Computed values

LDA gives Y2Sc2AlInN6 (space group P2/m) (remark: doubtful: it includes the strain energy of another functional's geometry) a mixing enthalpy with respect to P2/m YScInN3 and P2/m YScAlN3 of 53.13 meV per atom.